Task: estimate the HSE12s result for UCuP2 (space group I4/mmm) (+1.5% biaxial strain in the (001) plane).
Answer: density of states within about 0.2 eV of the Fermi energy 0.203 states/eV per atom, spin polarization around the Fermi energy 30.31 % and largest local magnetic moment (spin contribution) 1.836 μB

Q: What does HSE give for AgTl3H4 (space group Imm2)?
A: The computed lowest direct bandgap is 2.049 eV.